Ba₂ScFeO₆ (P4/mmm, tetragonal), ↑↑↓ spin order | BEEF-vdW | magnetic moment: 0.12 μB/atom
cesium trichlorovanadate(II) (P6₃/mmc, hexagonal), (0001)-plane biaxial strain: +1.5%, cell clamped out of plane | r2SCAN (remark: doubtful: the run may have ended in a false, metastable or unconverged electronic or spin state) | magnetic moment: 0.45 μB/atom